Computed values

Within HSE06, a Ni_La center in A-type lanthanum oxide (lowest-energy configuration for each charge state) (remark: not checked against measurements) is found to have a relaxation volume in charge state 0 of -2.5 Å³.

Within r2SCAN+rVV10, a surface Ru atom (bonded to 9 Ru, and to O of the adsorbate; 1.2 Å below the adsorbate-free surface's top heavy atom; one of 2 alike) beside intact adsorbed Hf(OMe)4 on Ru(0001), with a quarter layer of O in hcp hollows (2×2) (coverage 0.99 per nm²) is found to have a lower end of the Ru–Ru bond-length range of 2.60 angstrom, a largest bond length d(Ru–Ru) of 2.75 angstrom and a d(Ru–O_ads) of 2.16 angstrom.